DFT results

Within DFT-PBEsol, the (001) facet of monoclinic nickel platinum fluoride (Ni2PtF8) (space group C2/m) (12.5 Å film) (remark: not the ground state) is found to have an ionization energy of 6.69 eV. Within DFT-HSE06, the (010) facet of monoclinic cesium tin zinc telluride (Cs2SnZn2Te4) (space group C2/m) (4.5 Å film) is found to have an ionization energy of 4.62 eV. The (001) facet of monoclinic ordered PbS0.75Se0.25 (space group P21/m) (11.9 Å film) was studied in N12-SX, where its ionization energy equals 4.65 eV. The (100) facet of tetragonal AgNa2O4P (space group I-42m) (12.1 Å film) was studied in HSEsol, where its ionization energy equals 5.72 eV. Within DFT-HSE06, the (100) surface of NaLiTe (space group P4/nmm) (6.7 Å film) is found to have an ionization energy of 5.07 eV. Within DFT-PBEsol, the (110) facet of tetragonal ordered HgS0.5Te0.5 (space group I-42d) (6.6 Å film) is found to have an ionization energy of 5.17 eV. Within DFT-HSE06, the (100) facet of orthorhombic ordered AlP0.4As0.2Sb0.4 (space group Imm2) (4.1 Å film) is found to have an ionization energy of 6.05 eV. A 2D sheet of trigonal CF2Sc2 (space group P-3m1) (1 layer) was studied in r2SCAN+D3(BJ), where its ionization energy equals 5.00 eV.